Computed values

Calculations on spinel ZnSc2Se4 (carriers: electrons, level: amset, length: 16, thickness: 5, oxide: 1, gates: 2, supply: 0.7, off: -8) with DFT-r2SCAN (remark: with a gap too narrow to bar tunnelling) yield an n-FET subthreshold swing of 71 mV per decade and a DIBL of the nFET of 62 mV/V.